First-principles data

formula, symmetry, case, method, remark, result
intermetallic PtAgAu2, P4/mmm, -, r2SCAN meta-GGA, -, V_zz(Pt) -4.16 ×10²¹ V/m²; EFG asymmetry parameter η at the Pt site 0.00; V_zz(Au) 9.09 ×10²¹ V/m²; EFG asymmetry parameter η at the Au site 0.91
HfCrGe, Pnma, -, r2SCAN + spin-orbit coupling, -, magnetocrystalline anisotropy constant 0.15 MJ/m³; E_MAE 0.046 meV per magnetic atom
intermetallic Sc4Pt2CuAu, R-3m, -, r2SCAN meta-GGA, -, absolute value of the nuclear quadrupole coupling constant of gold 20.5 MHz; frequency of the uppermost Au NQR line 10.2 MHz
intermetallic Pd4Au4Zn, I4/mmm, Au-197 Mossbauer data, r2SCAN meta-GGA, -, gold quadrupole splitting Δ -0.81 mm/s; V_zz(Au) -7.49 ×10²¹ V/m²; EFG asymmetry parameter η at the Au site 0.37
Ba3Te4O11, P-1, holes, HSE06 + spin-orbit coupling, "The holes are so heavy that they may hop rather than move in bands, which the calculation assumes", maximum S²σ/τ at 300 K 4.2 ×10¹⁰ W/(m K² s); maximum S²σ/τ at 600 K 4.5 ×10¹⁰ W/(m K² s); maximum S²σ/τ at 900 K 4.0 ×10¹⁰ W/(m K² s)
Mg2GaPN4, Pmn2_1, "V_Ga^{0} center, Ga-rich", r2SCAN meta-GGA, -, formation energy of the unrelaxed defect 7.79 eV
a-Ba0.7Si0.3O1.3/GaN, -, -, r2SCAN meta-GGA, a learned potential made the glass, density ρ of the insulating film 4.654 g/cm³; electronic contribution to the insulator's dielectric constant 3.020
Pd2Au, I4/mmm, -, r2SCAN meta-GGA, -, V_zz(Au) 0.86 ×10²¹ V/m²; EFG asymmetry parameter η at the Au site 0.00